formula  symmetry  case  functional  remark  result
the gas-phase dissociative electron attachment e⁻ + WOBr3 → WBr3⁻ + O  -  -  CCSD(T)//ωB97X-D3(BJ)  not checked against measurements; a large triples correction  thermodynamic threshold energy at 0 K 5.00 eV
Heusler Pd2ZrAl  Fm-3m  -  r2SCAN  not checked against measurements; the lattice has imaginary phonons at 295 K in one or more functionals  contribution of open sheets to the total Fermi surface area 76 %; fraction of the total Fermi surface area in closed electron pockets 13 %; relative Fermi surface area of closed hole-like pockets 11 %
bimolecular gas-phase insertion step SiH2 + MoCl5 → Mo(SiH2Cl)Cl4  -  -  PW6B95-D3(BJ)//ωB97X-D3(BJ)  the same calculation in ωB97M-V missed its lab check on transition metals' reaction enthalpies  Δ_rH(298 K) -295.8 kJ/mol
the gas-phase dissociation TaS2⁻ → TaS⁻ + S  -  -  ωB97M-V//ωB97X-D3(BJ)  not checked against measurements; spin-contaminated  dissociation energy at 0 K 6.40 eV
amorphous 2:3:1 indium-gallium-zinc oxide  -  Ga atom (bonded to 5 O; 2.81 Å from the defect) at interstitial H (charge -1; as a hydroxyl; nearest metals Zn at 2.5 Å, Ga at 2.5 Å, Ga at 2.6 Å, Ga at 2.8 Å and Ga at 3.2 Å)  LAK on r²SCAN geometries  such values missed their lab check; a learned potential made the glass; metals trap two of the electrons, and in HSE06 such forms are almost never as stable as charge +1  quadrupole interaction constant C_Q of the ⁷¹Ga nucleus -12.4 MHz
(CH3)3CNH2 adsorbed on Si-terminated TaSi2(10-12)  -  -  rev-vdW-DF2  -  vibrational zero-point energy change accompanying adsorption 0.07 eV; q_Bader(ads) 0.01 e; adsorption-induced work function shift Δφ for a surface area of 1.53 nm² per adsorbate -0.99 eV; highest harmonic vibrational frequency of the adsorbate 3331 1/cm
the aqueous cleavage of the Ge-Si bond of GeHF2-SiH3 (a cluster model of SiGe) by HF  -  3 further explicit waters, etchant at 1 mol/L, direct path with no adduct  PBE0-D3(BJ)/SMD//B3LYP-D4  this method missed its lab check  free energy of the pre-reaction complex with respect to the isolated reactants at 25 °C 22.2 kJ/mol; transition-state free energy at 25 °C for germanium–fluorine bond formation, germanium–silicon bond cleavage and 3 hydrogen transfers, referenced to infinitely separated reactants 181.4 kJ/mol; ΔG of the product complex vs. separated reactants (25 °C) 14.5 kJ/mol
tetragonal P42/nmc Hf0.5Zr0.5O2 with Lu substituting 18.8% of the cation sites and charge-compensating vacancies on 4.69% of the O sites  -  stress-free, one quasi-random Hf13Zr13Lu6O61 cell  LDA  not checked against measurements; nearer to cubic than to tetragonal  shortest pseudocubic lattice parameter 5.052 Å; intermediate-length cell edge in the pseudocubic setting 5.059 Å; largest pseudocubic lattice parameter 5.060 Å
clean Mo(110)  -  reaction Ru(dmbd)(CO)3 → Ru(CO)3* + dmbd* (Ru(dmbd)(CO)3 = tricarbonyl(2,3-dimethylbutadiene)ruthenium), 1.12 nm² cell  optB88-vdW//r²SCAN+rVV10  r2SCAN+rVV10 missed its lab check on barriers; from a constrained structure, not a true saddle  activation barrier from the adsorbed state 1.04 eV; E_TS relative to the separated reactants -3.79 eV
zircon-type HfSiO4  -  missing Si atom (v_{Si}), net spin 1 μB at charge -3 and 0 μB at charge -4, in a metastable form at charge -3  HSE06  one charge is never the lowest (negative U); an unsure charge correction; such barriers missed their lab check, and real ones can be far lower  classical barrier to electron trapping by the defect in charge state -3, from configuration-coordinate curves 1.42 eV; E_b (Marcus), hole capture, q = -4 0.32 eV
Br_Si in CoSi2(111) (Si-terminated, top-plane site)  -  Br relaxes off the site  rev-vdW-DF2  this method missed its lab check on pure metals; the thin clean slab is slightly more stable with its upper planes slid  E_sub (Br from HBr(g) − ½H2(g), Si to Si(s)) -0.26 eV; seg. energy (ref. like site at depth 6.1 Å, negative favors this site) -3.31 eV
HfZrO4  Pc  interstitial H next to interstitial O, polar orthorhombic phase, Hf and Zr in alternate (001) planes, charge 0, spin 1/2, about C1 symmetry, nucleus: Zr with 7 O at 2.10 to 2.24 Å, 3.6 Å from the atom with the most spin  HSE06  this charge is never the stable one; the isotropic part is numerically unsure by about 3 MHz; the isotropic part lacks core polarization  ⁹¹Zr Fermi contact term A_iso 7.04 MHz